Simulation summary

| Compound | Space group | System | Method | Remark | Result |
|---|---|---|---|---|---|
| GaInNa$_{2}$Te$_{4}$ | #38 | - | hybrid DFT (HSE06) | - | mean electron mass 0.18 electron masses |
| carbon diselenide | #64 | - | HSE06+BSE | - | binding energy of the lowest direct exciton 2.090 eV |
| InAlB2N4 | I-42m | - | RPA@r²SCAN | - | energy of formation -0.5 eV per atom |
| TaTi$_{3}$C$_{2}$N$_{2}$ | #166 | +1.5% biaxial strain in the (10-10) plane | DFT (PBEsol) | - | volume 10 Å³ per atom |
| HgCdPb$_{2}$Se$_{4}$ | #121 | - | DFT-LDA | - | lowest optical phonon at the zone centre (negative if imaginary) 14.40 cm⁻¹ |
| LaScH2ClI3 | P3m1 | - | MACE-MPA-0+D3(BJ) (machine-learned potential) | - | volume 24 Å³ per atom |
| Ni$_{3}$IrCa$_{2}$P$_{4}$ | #115 | at 16 GPa | DFT (r2SCAN) | - | change in volume -9.017 % |
| In6P4AsSb | P3m1 | -3% biaxial strain in the (0001) plane | DFT (r2SCAN) | - | energy relative to the unstrained cell 21.36 meV/atom; mean in-plane stress, positive in tension -4.256 GPa |
| In$_{2}$CuPd | #187 | - | DFT (r2SCAN) | - | lattice constant a 3.152 Å; lattice constant c 8.371 Å; density 9.215 g/cm³; mean distance to the nearest neighbour 2.765 Å |
| Cd3ZnTe4 | C2/m | - | DFT (PBEsol) | - | volume 26 Å³ per atom |
| zirconium orthogermanate | #65 | - | rigid-ion Morse (force field) | - | shear modulus (Hill average) 135.2 GPa; Young's modulus (Hill average) 348.5 GPa; Poisson's ratio (Hill average) 0.288; longitudinal speed of sound in a polycrystal 8.932 km/s; transverse speed of sound in a polycrystal 4.870 km/s; elastic Debye temperature 725.9 K |
| CoPtAs | P4/nmm | - | DFT-LDA | doubtful: it includes the strain energy of another functional's geometry | energy of formation -0.2 eV per atom |